First-principles data

(001)-oriented BaZnSn2 surface (space group Cmcm, #63), d_slab = 4.7 Å | DFT-PBEsol | density of states within about 0.2 eV of the Fermi level 0.521 states/eV per atom
AuCuSn2 (space group P1), neutral Cu interstitial, 24-atom cell, from the pure elements | r2SCAN+D3(BJ) (remark: doubtful: it includes the strain energy of another functional's geometry) | defect formation energy 0.19 eV